transition-state theory on r2SCAN+rVV10 predicts that the reaction O-H* + MoOCl4 → O-MoOCl3* + HCl at a full inhibitor layer of trimethoxy(propyl)silane (bound by Si(nPr)(OMe)3 + H* → SiC5H13O2* + CH4O; 2.8 per nm²) on amorphous SiO2 film surface with an areal OH density of 4.1/nm² (supercell area 1.45 nm², p_gas = 10 Pa) (remark: not checked against measurements; one patch of a glass that a learned potential made; the slab has a lower form; with estimated vibrations) has a base-10 logarithm of the Arrhenius A factor for reaction from the adsorbed precursor state in s⁻¹ at 400 °C of 11.7 and a base-10 logarithm of the unimolecular rate constant from the adsorbed state in s⁻¹ at 400 °C of -9.4.

transition-state theory on r2SCAN+rVV10 predicts that the reaction O-H* + Ru(tmm)(CO)3 → O-Ru(CO)3(tmm·H)* (Ru(tmm)(CO)3 = tricarbonyl(trimethylenemethane)ruthenium) at a full inhibitor layer of butanethiol (bound by BuSH + OH* → C4H9S* + H2O; 3.8 per nm²), less one molecule per cell, on disordered RuO2 layer on Ru(0001), with 3.8 OH per nm² (a model of ruthenium's native oxide) (supercell area 1.57 nm², p_gas = 10 Pa) (remark: not checked against measurements; a higher saddle may lie on the way; an unconfirmed saddle; one patch of a glass that a learned potential made; the reference layer relaxed to a lower form; with estimated vibrations) has a base-10 logarithm of the Arrhenius A factor for reaction from the adsorbed precursor state in s⁻¹ at 250 °C of 12.4 and a base-10 logarithm of the unimolecular rate constant from the adsorbed state in s⁻¹ at 250 °C of -4.5.